crystal  space group  case  method  remark  result
α-cristobalite SiO2(101) with a surface NH2 density of 4.9 nm⁻²  -  band of the N-H stretch of NH2 bonded to Hf and Si (the lower in wavenumber of 2 such; one mode per cell) at the reacting site after the step N-H* + HfCl4 → N-HfCl3* + HCl, in-plane cell area of 1.6 nm²  HSE06-D3(BJ)  such values missed their lab check in r2SCAN+rVV10; one of several forms of this termination; the product may have lower forms  wave number (harmonic) 3430 cm-1
N on O's site in a stack of amorphous Al2O3 between Ru(0001) electrodes  -  8.4 Å from the electrode's outer plane at interface 1, in the amorphous Al2O3, at a site bonded to 3 Al, 10.5×10¹³ per cm²  hybrid DFT (HSE06)  one site in one model; includes a wider rearrangement of the stack; a lone defect's would differ; run without spin; not checked against measurements  ΔEf at the gate-electrode Fermi level, N2 and O2 molecules as references 3.44 eV
amorphous indium-zinc oxide (1:3 In:Zn)  -  O atom (bonded to 2 In and 2 Zn; 3.56 Å from the defect) at interstitial H (charge -1; as a hydroxyl; nearest metals Zn at 2.2 Å, Zn at 2.3 Å, Zn at 2.4 Å, Zn at 2.6 Å and In at 2.8 Å)  LAK on r2SCAN geometries  such values missed their lab check; a learned potential made the glass; it may ionize in a larger cell; metals trap two of the electrons, and in HSE06 such forms are almost never as stable as charge +1  NQCC C_Q for ¹⁷O 2.33 MHz
otherwise H-covered Si(110)  -  reaction Si3H8(g) → SiH(SiH3)2* + H* (dissociative adsorption) at two top atoms that surface each other across a trough (bare Si and bare Si), 1.25 nm² cell  HSE06-D3(BJ)//r2SCAN+rVV10  not checked against measurements  reactant adsorption energy (negative if bound) -0.61 eV; product energy referenced to the separated reactants -2.84 eV
ruthenium aluminide  Pm-3m  [011]-oriented step edge on the aluminum-terminated (100) face, unreconstructed, one layer high, from the vicinal (2 -1 1) surface with terraces 4.2 Å wide, second lowest-energy edge termination in PBEsol at midway chemical potentials, whose least coordinated atom is Al with 4 neighbours, with 1 more Al atom per period than the crystal and its terraces would have  r2SCAN+rVV10 on rescaled PBEsol geometries  this method missed its lab check  step formation energy per period at chemical potentials midway between the elemental limits 2074 meV; step energy per unit length at chemical potentials midway between the pure-element limits 491.9 meV/Å; E_step per period (Ru-rich, μ_Ru = μ of pure Ru) 2774 meV; E_step per period (Al-rich, μ_Al = μ of pure Al) 1373 meV
gold at the coincidence-lattice interface of copper (111) with the nitrogen-terminated (111) face of TiN  -  solute coverage 1 atom per 0.66 nm², 4:3 coincidence cell, 30° rotation, TiN strained -2.4% and -2.4%  DFT (r2SCAN)  not checked against measurements; an idealized interface, with no sites tried inside the TiN  surface segregation energy, substitutional solute in bulk Cu to the Cu fracture surface, negative if bound -0.63 eV
a-In–Ga–Zn–O with cation ratio In:Ga:Zn = 2:1:2  -  Zn atom (neighbours O at 1.93, 1.97 and 2.01 Å; H at 1.62 Å; nearest metal Zn at 3.00 Å; 1.62 Å from the defect) at interstitial H (charge -1; as H on metal; nearest metals Zn at 1.6 Å, In at 2.1 Å, Zn at 2.5 Å, Ga at 2.5 Å and Zn at 3.2 Å)  HSE06 on r2SCAN geometries  such values missed their lab check; a learned potential made the glass; usually not the lowest form at this charge; includes a lasting rearrangement of the glass  ⁶⁷Zn NMR quadrupolar coupling parameter C_Q 20.0 MHz; electric field gradient asymmetry parameter 0.68
monoclinic hafnium oxide  -  H_i-H_i complex, most stable geometry for each charge state  DFT (r2SCAN)  the pair may not be bound; not checked against measurements  (2+/0) transition level above the valence band 2.62 eV; ∂(ε(+2/0) − E_VBM)/∂P 11 meV/GPa; pressure coefficient of the energy separation from the (+2/0) level up to the CBM -5 meV/GPa
bare W(110)  -  reaction MoCp2H2 → MoH(C5H5)2* + H* (MoCp2H2 = bis(cyclopentadienyl)dihydridomolybdenum) at a full inhibitor layer of acetic acid (bound by AcOH → C2H3O2* + ½ H2; 7.4 per nm²), less one molecule per cell,, 1.48 nm² cell  r2SCAN+rVV10  not checked against measurements; from a constrained structure, not a true saddle; its electronic state is in doubt; the inhibitors move aside, over an unknown barrier  energy of the transition state with respect to the separated reactants 2.99 eV; activation barrier from the adsorbed state 3.43 eV; increase in TS energy caused by the inhibitor, relative to the uninhibited surface, each at its best site 8.05 eV
beta-silicon nitride  P63/m  H_i-B_Si complex, net spin moment: 0 μB for charge 0, 1 μB for charge -1, metastable defect configuration for charge -1  DFT (r2SCAN)  it has rearranged away from the named sites; one charge is never the lowest (negative U); from an extrapolated curve; such values missed their lab check  E_rel (q = -1, from the q = 0 geometry) 1.12 eV
thermal atomic layer deposition of RhAl on the Al/Rh-terminated RhAl(110) surface with [RhCl(PF3)2]2 followed by Al(CH3)3 and then H2  -  doses: 10 Pa for 2 s then 100 Pa for 10 s then 100 Pa for 10 s, with 5 s purges  a mean-field microkinetic model on r2SCAN+rVV10//rev-vdW-DF2 (worse than guessing on published processes)  this model missed its lab check; growth from the precursor alone may be false; self-limited growth, off the film's composition, with solid Rh2P favoured  net Al deposition per ALD cycle at 100 °C 0.087 atoms/nm²; net Rh deposition per ALD cycle at 100 °C 0.58 atoms/nm²
amorphous In-Zn oxide (In:Zn = 1:1)  -  Zn atom (bonded to 5 O at 2.06 to 2.22 Å), defect-free, quenched sample 2  HSE06 on r2SCAN geometries  such values missed their lab check; a learned potential made the glass  ⁶⁷Zn NMR quadrupolar coupling parameter C_Q 23.9 MHz
wurtzite CdS  P63mc  Sn on Cd's site  DD-RSH-CAM  a charge may not be stable  spectral width of the emission at room temperature (h⁺ capture, initial q = +1) 0.47 eV
bare (0001) face of ruthenium  -  reaction Hf(OtBu)4 → Hf(OtBu)3* + OtBu* (Hf(OtBu)4 = tetrakis(tert-butoxo)hafnium) at a full inhibitor layer of acetylacetone (enol) (bound by Hacac → C5H7O2* + ½ H2; 2.5 per nm²), A = 1.57 nm² per cell  optB88-vdW//r2SCAN+rVV10  not checked against measurements; an unconfirmed saddle; the inhibitors move aside, over an unknown barrier  energy of the transition state with respect to the separated reactants 1.15 eV; activation barrier from the adsorbed state 2.64 eV; increase in TS energy caused by the inhibitor, relative to the uninhibited surface, each at its best site 3.08 eV
pair of neutral Na and Kr atoms in vacuum  -  pair potential normalized to the Coulomb repulsion of the bare nuclei, lowest electronic state obtained  scalar-relativistic r2SCAN  not checked against measurements  V(r)/[Z₁Z₂e²/(4πε₀r)] at a separation of 1.8 Å 0.00156; V(r)/[Z₁Z₂e²/(4πε₀r)] at a separation of 2 Å 0.000852; V(r)/[Z₁Z₂e²/(4πε₀r)] at a separation of 2.2 Å 0.000467; V(r)/[Z₁Z₂e²/(4πε₀r)] at a separation of 2.4 Å 0.000263; V(r)/[Z₁Z₂e²/(4πε₀r)] at a separation of 2.6 Å 0.000155; V(r)/[Z₁Z₂e²/(4πε₀r)] at a separation of 2.8 Å 9.74e-05
aq. reaction producing SiH2F(OH) + SiH(SiH3)3 from HF + Si(SiH3)3(SiH2OH)  -  1 mol dm⁻³ in pure water, undissociated forms, no explicit solvent  PBE0-D3(BJ)/SMD//B3LYP-D4  checked against only a few measurements; the continuum hydrates HF too weakly  Gibbs free energy change for the reaction at 25 °C -115.4 kJ/mol
sapphire (alumina)  -  Cd_Al, charge -1, atom: Al with 6 O at 1.90 to 1.93 Å, 2.9 Å from the defect  r2SCAN ΔSCF  such values missed their lab check, which had only other elements  Al 2p core-level shift relative to the perfect crystal -0.62 eV; Al 2p BE shift due to initial-state effects, relative to the perfect lattice -0.61 eV; ΔEB(Al 2p) due to final-state effects (vs. the pristine host) -0.01 eV
gaseous SiF(NH3)  -  name: amminefluorosilicon  PBE0-D3(BJ)//ωB97X-D3(BJ)  not checked against measurements  vertical ionization energy 6.20 eV; AIE 6.08 eV; adiabatic EA (anion relaxes to weakly associated fragments) 0.32 eV; VDE of the anionic complex of weakly interacting fragments 1.30 eV
dissociation of adsorbed AlH3F into AlH2F* and H* on Al-terminated Al3Ta(110)  -  -  RPBE//rev-vdW-DF2  only an estimate, as no saddle converged; the top lies below the separated reactants or products  reaction barrier measured from the adsorbed reactant -0.07 eV
gaseous SiMeBr3  -  name: tribromo(methyl)silane  binary-encounter-Bethe (BEB) theory on Hartree-Fock orbitals with an ωB97M-V threshold  not checked against measurements  electron-impact total ionization cross section (TICS) at 12 eV 0.363 Å²; electron-impact total ionization cross section (TICS) at 15 eV 2.65 Å²; electron-impact total ionization cross section (TICS) at 20 eV 6.97 Å²; electron-impact total ionization cross section (TICS) at 30 eV 12.4 Å²; electron-impact total ionization cross section (TICS) at 50 eV 16.4 Å²; electron-impact total ionization cross section (TICS) at 70 eV 16.8 Å²
Mg atom dissolved interstitially in amorphous LaAlO3  -  charge state +2, averaged over the lowest-energy site in each cell  DFT (r2SCAN)  this method missed its lab check; a learned potential made the glass  dNN of Mg 1.94 Å
product-side complex on the gas-phase ligand-exchange pathway from SiF4 + AlH3 to SiHF3 + AlH2F  -  singlet state  ωB97X-D3(BJ)  -  Al–F separation for the bond created by the reaction 1.70 Å; Mayer bond order for the aluminum–fluorine bond established in the course of the reaction 0.90
V atom substituting for Mo in a free-standing 2H-MoS2 monolayer at +4% biaxial strain  -  -  dielectric-dependent range-separated hybrid r2SCAN  depends on the cell's size; a charge is only barely stable; such values missed their lab check  (+/0) donor level above the valence band 0.02 eV; (+/0) donor level below the conduction band 1.74 eV; charge-state transition energy E(+1/0) on the absolute vacuum scale -6.35 eV
gaseous Co(acac)(CO)2  -  acac: acetylacetonato  ωB97M-V//PBE0-D3(BJ)  a ground state's spin is unsure  ground-state spin multiplicity 3